Computed values

TiPtP [P-62m] | DFT (r2SCAN) | states at the Fermi level per eV per atom of its element (Ti 3d) 1.48 | states at the Fermi level per eV per atom of its element (Pt 5d) 0.19 | states at the Fermi level per eV per atom of its element (P 3p) 0.074
Ba8Pt3Au [R-3m] | r²SCAN+rVV10 | states at the Fermi level 0.69 per eV per atom
Cs2RbNpF8 [I-4m2] | r²SCAN+U | formation energy -3.34 eV per atom
Nb14VGa [P4/mmm] | DFT (r2SCAN) | volume 17.6 Å³ per atom
LaNi5Zn7 [Imm2] | DFT (r2SCAN) | states at the Fermi level per eV per atom of its element (La 5d) 0.78 | states at the Fermi level per eV per atom of its element (La 4f) 0.064 | states at the Fermi level per eV per atom of its element (Ni 3d) 0.41 | states at the Fermi level per eV per atom of its element (Zn 3d) 0.010
Ag2Pd3O8 [C2/m] | DFT (r2SCAN) | nearest neighbours (Pd–O) 1.97 Å | nearest neighbours (Ag–O) 2.20 Å
LaCr2AmO6 [Pmc2_1] | hybrid DFT (HSE06) | calculated band gap 3.09 eV
Dy3Cu3Sb4 [I-43d] | DFT (r2SCAN) | mean Bader basin volume (Dy) 17.1 Å³ | mean Bader basin volume (Cu) 15.8 Å³ | mean Bader basin volume (Sb) 29.5 Å³
Ca3IrAg2 [Cmmm] | DFT (r2SCAN) | permittivity at 633 nm (ε1) -10 | permittivity at 633 nm (ε2) 11
NaV2Cl6 [C2/m] | hybrid DFT (HSE06) | calculated least direct gap 1.04 eV
ordered Zr0.25Ti0.75Fe [P4/mmm] | DFT (r2SCAN) | states at the Fermi level 0.64 per eV per atom
Ca2Co2Sn2C [C2/m] | DFT (r2SCAN) | quadrupole coupling size (Co) 38.9 MHz | highest NQR line (Co) 8.26 MHz | field gradient Vzz (Sn) -13.3 ×10²¹ V/m² | field gradient's asymmetry (Sn) 0.99 | field gradient Vzz (C) -3.92 ×10²¹ V/m² | field gradient's asymmetry (C) 0.23
Hf3FeCo8 [R3m] | DFT (r2SCAN) | volume 13.1 Å³ per atom
CaAu8Al4 [I4/mmm] | DFT (r2SCAN) | unscreened plasma energy of free electrons 5.52 eV | least unscreened plasma energy over polarisations 5.40 eV | lowest plasmon 12.72 eV | plasmonic quality −ε1/ε2 at 633 nm 1.1 | sunlight absorbed by an opaque piece 26 % | daylight through a 10 nm film 29 %
BaNi2Sn [Pmmn] | DFT (r2SCAN) (remark: metallic, and in good metals electrons carry most of the heat) | bulk over shear modulus 2.68 | longitudinal sound speed 3.58 km/s | transverse sound speed 1.79 km/s | mean sound speed 2.00 km/s | Debye temperature 209 K | minimum lattice thermal conductivity 0.49 W/(m K)
MgRh2Bi4 [R-3m] | r²SCAN+rVV10 | shear modulus 23.1 GPa | Young's modulus 63.3 GPa | Poisson ratio 0.37 | density 10.5 g/cm³ | hydrostatic bulk modulus 79.7 GPa | universal anisotropy index 1.6
YAg2AsSe4 [P2/m] | hybrid DFT (HSE06) | calculated band gap 0.32 eV
Rb3YPu2Te6 [C2/m] | r²SCAN+rVV10 | nearest neighbours (Y–Te) 3.11 Å | nearest neighbours (Pu–Te) 3.16 Å | nearest neighbours (Rb–Te) 3.62 Å
YMg8Ag4 [I4/mmm] | DFT (r2SCAN) | mean Bader basin volume (Y) 20.9 Å³ | mean Bader basin volume (Mg) 10.5 Å³ | mean Bader basin volume (Ag) 40.7 Å³
Pd2AuTe3 [P-3m1] | DFT (r2SCAN) | plasma frequency 3.05 eV | rms Fermi velocity 4.62 ×10⁵ m/s | resistivity times mean free path 27.1 ×10⁻¹⁶ Ω m² | lowest plasma frequency 2.51 eV | highest plasma frequency 3.29 eV | resistivity times mean free path along best axis 23.8 ×10⁻¹⁶ Ω m²
BaNi4P2 [R-3m] | DFT (r2SCAN) (remark: metallic, and in good metals electrons carry most of the heat) | bulk over shear modulus 4.19 | longitudinal sound speed 4.86 km/s | transverse sound speed 2.07 km/s | mean sound speed 2.34 km/s | Debye temperature 281 K | minimum lattice thermal conductivity 0.82 W/(m K)
La5Ni2Si [I4/mcm] | DFT (r2SCAN) | nearest neighbours (Ni–Ni) 2.74 Å | nearest neighbours (La–Ni) 2.96 Å | nearest neighbours (La–Si) 3.31 Å
La6GeSb2Se3 [C2/m] | r²SCAN+rVV10 | quadrupole coupling size (Sb) 25.1 MHz | highest NQR line (Sb) 7.25 MHz
Hf2Rh6C [Fm-3m] | DFT (r2SCAN) | shear modulus 109 GPa | Young's modulus 286 GPa | Poisson ratio 0.31 | density 12.9 g/cm³ | hydrostatic bulk modulus 249 GPa | universal anisotropy index 0.17
ZnIrAsO6 [P-31c] | DFT (r2SCAN) | formation energy -1.15 eV per atom
Tl2GaAlS4 [I-4] | r²SCAN shifted to the HSE06 gap+SOC | refractive index at long wavelengths 2.54 | electronic permittivity 6.43 | refractive index at 589 nm 2.73 | birefringence at long wavelengths 0.211 | birefringence at 589 nm 0.252 | onset of direct absorption at 1 per μm 2.85 eV
C15H11N3O4S [P2_1] | r²SCAN+rVV10 | volume 9.8 Å³ per atom
Hf3NiZn2Al3 [P-62m] | DFT (r2SCAN) | interband ε2 (0.5 eV) 33 | interband ε2 (0.75 eV) 22 | interband ε2 (1 eV) 26 | interband ε2 (1.25 eV) 32 | interband ε2 (1.5 eV) 30 | interband ε2 (2 eV) 26
Sc2Te3 [R-3] | r²SCAN+rVV10 | electron density of states mass 5.8 m_e | effective density of conduction states at 300 K 3.5e+20 per cm³ | distance to the next conduction band 0.24 eV | hole mass 0.28 m_e | hole density of states mass 0.49 m_e | effective density of valence states at 300 K 8.5e+18 per cm³
Y2Ni3Si [P6_3/mmc] | DFT (r2SCAN) | states at the Fermi level 0.52 per eV per atom
CaIr4Si2 [P4_2/mnm] | DFT (r2SCAN) | volume 15.7 Å³ per atom
Cu3GaGe [Pmmn] | DFT (r2SCAN) | plasma frequency 6.71 eV | rms Fermi velocity 9.50 ×10⁵ m/s | resistivity times mean free path 10.8 ×10⁻¹⁶ Ω m² | lowest plasma frequency 5.90 eV | highest plasma frequency 7.19 eV | resistivity times mean free path along best axis 9.70 ×10⁻¹⁶ Ω m²